Computed values

Compound	Symmetry	Case	Method	Remark	Magnetization M [μB per atom]
iron silver zinc oxide (FeAg2ZnO4)	No. 10	spins 120° spiral	DFT (PBEsol)	-	0.0
La2Fe2O3S2	No. 139	+2.4% uniaxial strain along [110]	DFT (r2SCAN)	-	0.9
Ti3Ru intermetallic	No. 225	at 10 GPa	AM05	-	0.0
MnFe5Pd2 intermetallic	No. 47	+2% biaxial strain in the (001) plane, other dimensions held	DFT (r2SCAN)	-	2.4
cadmium indium manganese sulfide (Cd2In3MnS8)	No. 166	on the lattice of Mg2In3MnS8	DFT (r2SCAN)	-	0.3
Pt4NiCu5 intermetallic	No. 123	+2% biaxial strain in the (001) plane	DFT-LDA	-	0.0
iron tin tantalum oxide (FeSn2TaO8)	No. 71	-	r2SCAN-L	not the ground state	0.4
PbMn2Cl6	P-31m	-2% uniaxial strain along [0001]	DFT-LDA	-	1.1